| Compound | Space group | System | Functional | Remark | Result |
|---|---|---|---|---|---|
| NiRh$_{2}$Ga$_{3}$ | P4/mmm | - | DFT-LDA | - | formation energy per atom -0.61 eV atom⁻¹ |
| quaternary Heusler MnCoNiSn | F$\bar{4}$3m | (001) biaxial strain, ε = -1% | HSE06 hybrid DFT | - | theoretical E$_{gap}$ 0.00 eV |
| In2Au3As5 | R3m | - | r2SCAN meta-GGA | without LO-TO splitting | ω$_{max}$(Γ) 214 cm^-1 |
| zircon ScVO$_{4}$ | - | under an applied pressure of 6 GPa | DFT (PBEsol) | - | frequency of the lowest Γ-point optical mode (negative values denote imaginary frequencies) 58.14 cm^-1; average high-frequency dielectric constant 5.160; orientationally averaged refractive index in the long-wavelength limit 2.272; birefringence Δn (n$_{e}$ − n$_{o}$) 0.201 |